First-principles data

When tetragonal (P42/nmc) Hf0.5Zr0.5O2 with La on 12.5% of the cation sites and compensating vacancies on 3.12% of the O sites (clamped to the polar phase's (111) plane at -2% biaxial strain, in its own lowest orientation, one quasi-random Hf14Zr14La4O62 cell) is calculated with GGA-PBEsol (remark: the same calculation in r2SCAN+rVV10 missed its lab check; the tetragonal cell is distorted, and is tetragonal only on average), the tr(ε^S)/3 (static, relative) is 30.7, the out-of-plane static permittivity at fixed strain, fourfold axis about 55° from the film normal is 33.4, the lowest principal clamped static permittivity ε^S is 25.8, the middle eigenvalue of the static dielectric tensor at fixed strain is 31.9 and the largest principal static εr at constant strain is 34.4.
We ran GGA-PBEsol on P21/c ZrO2 with 6.25% of the cations replaced by Ba, charge-balanced by O vacancies at 3.12% site concentration (clamped to the polar phase's (001) plane at 0% biaxial strain, in its own lowest orientation, one quasi-random Zr30Ba2O62 cell) (remark: not checked against measurements) and found that its tr(ε^S)/3 (static, relative) is 21.3, its out-of-plane static permittivity at fixed strain, long axis along the film normal and twofold axis in plane is 18.1, its average high-frequency dielectric constant ε∞ is 5.28, its lowest principal clamped static permittivity ε^S is 17.6, its middle eigenvalue of the static dielectric tensor at fixed strain is 23.0 and its largest principal static εr at constant strain is 23.3.
We ran LDA on Sn-alloyed anatase TiO2 with 1 Sn on the Ti sublattice per 8 formula units ((001) film at 0% biaxial strain, space group P-42m, the ideal anatase cell's axes a ≤ b, single domain at 0 K and fixed strain) (remark: the same calculation in r2SCAN+rVV10 missed its lab check) and found that its avg. static dielectric constant κ is 40.6, its out-of-plane static dielectric constant is 23.1, its static dielectric tensor component εaa is 49.3, its static εr along b is 49.3 and its c-axis static dielectric constant is 23.1.
We ran LDA on perovskite BaTiO3 with 2 Ga for Ti and 1 O vacancy in 8 formula units (lowest arrangement found, stress-free, space group P4mm, pseudocubic axes a ≤ b ≤ c, single domain at 0 K and fixed strain) (remark: the same calculation in r2SCAN+rVV10 missed its lab check; functionals disagree over twofold along one direction; the cell is polar, so this may be a frozen ferroelectric's response) and found that its avg. static dielectric constant κ is 113, its static dielectric tensor component εaa is 152, its static εr along b is 152 and its c-axis static dielectric constant is 33.8.
When HfO2:(La,Nb) in the polar Pca2₁ phase, on 12.5% and 12.5% of cation sites respectively (stress-free, one quasi-random Hf24La4Nb4O64 cell) is calculated with r2SCAN+rVV10, the tr(ε^S)/3 (static, relative) is 27.8, the static dielectric constant along the long a axis at fixed strain is 22.6, the low-frequency dielectric constant along [010], clamped cell is 28.5 and the static dielectric constant along the polar c axis at fixed strain is 32.3.
When HfO2:Si (Pca2₁, Si on 6.25% of cation sites) ((111) film at 0% biaxial strain, one quasi-random Hf30Si2O64 cell) is calculated with LDA (remark: not checked against measurements), the tr(ε^S)/3 (static, relative) is 23.5, the film k value (static, out-of-plane, fixed strain) is 24.7, the average high-frequency dielectric constant ε∞ is 5.06, the static dielectric constant along the long a axis at fixed strain is 19.0, the low-frequency dielectric constant along [010], clamped cell is 26.3 and the static dielectric constant along the polar c axis at fixed strain is 25.1.
We ran r2SCAN+rVV10 on polar orthorhombic (Pca21) ZrO2 with La on 3.12% of the cation sites and Cl on 1.56% of the anion sites (stress-free, one quasi-random Zr31LaO63Cl cell) and found that its tr(ε^S)/3 (static, relative) is 25.7, its static dielectric constant along the long a axis at fixed strain is 22.0, its low-frequency dielectric constant along [010], clamped cell is 27.8 and its static dielectric constant along the polar c axis at fixed strain is 27.2.
We ran r²SCAN on tetragonal (P42/nmc) ZrO2 with Sb on 12.5% of the cation sites and compensating vacancies on 3.12% of the O sites (stress-free, one quasi-random Zr28Sb4O62 cell) (remark: the same calculation in r2SCAN+rVV10 missed its lab check; the tetragonal cell is distorted, and is tetragonal only on average) and found that its tr(ε^S)/3 (static, relative) is 37.0, its lowest principal clamped static permittivity ε^S is 24.3, its middle eigenvalue of the static dielectric tensor at fixed strain is 41.2 and its largest principal static εr at constant strain is 45.5.
We ran r2SCAN+rVV10 on tetragonal P42/nmc ZrO2 with Mg substituting 3.12% of the cation sites and charge-compensating vacancies on 1.56% of the O sites (clamped to the polar phase's (111) plane at -2% biaxial strain, in its own lowest orientation, one quasi-random Zr31MgO63 cell) (remark: this method missed its lab check) and found that its tr(ε^S)/3 (static, relative) is 47.4, its out-of-plane static permittivity at fixed strain, fourfold axis about 55° from the film normal is 66.4, its lowest principal clamped static permittivity ε^S is 19.0, its middle eigenvalue of the static dielectric tensor at fixed strain is 38.1 and its largest principal static εr at constant strain is 85.0.
We ran r²SCAN on monoclinic HfO2, space group P21/c (clamped to the polar phase's (011) plane at -3% biaxial strain, in its own lowest orientation) (remark: not checked against measurements) and found that its tr(ε^S)/3 (static, relative) is 19.0, its static permittivity normal to the film (at fixed strain, with its long axis at about 45° to the film's normal, its twofold axis in the film's plane and the normal within its acute angle) is 16.9, its average high-frequency dielectric constant ε∞ is 4.53, its lowest principal clamped static permittivity ε^S is 15.1, its middle eigenvalue of the static dielectric tensor at fixed strain is 18.9 and its largest principal static εr at constant strain is 22.9.
When Pca2_1 HfO2:Sn with 6.25% Sn on the cation sublattice and 3.12% uncompensated O vacancies on the O sublattice (stress-free, one quasi-random Hf30Sn2O62 cell) is calculated with HSE (remark: not checked against measurements), the tr(ε^S)/3 (static, relative) is 21.9, the average high-frequency dielectric constant ε∞ is 4.58, the static dielectric constant along the long a axis at fixed strain is 19.9, the low-frequency dielectric constant along [010], clamped cell is 23.1 and the static dielectric constant along the polar c axis at fixed strain is 22.9.
We ran r²SCAN on monoclinic (P21/c) Hf0.5Zr0.5O2 with Ti on 12.5% of the cation sites (clamped to the polar phase's (111) plane at 0% biaxial strain, in its own lowest orientation, one quasi-random Hf14Zr14Ti4O64 cell) (remark: not checked against measurements; the monoclinic phase is strongly distorted) and found that its tr(ε^S)/3 (static, relative) is 29.8, its low-frequency clamped dielectric constant normal to the film, long axis at about 55° and twofold axis at about 55° to the normal, normal within its acute angle is 26.0, its average high-frequency dielectric constant ε∞ is 4.89, its lowest principal clamped static permittivity ε^S is 18.0, its middle eigenvalue of the static dielectric tensor at fixed strain is 30.2 and its largest principal static εr at constant strain is 41.1.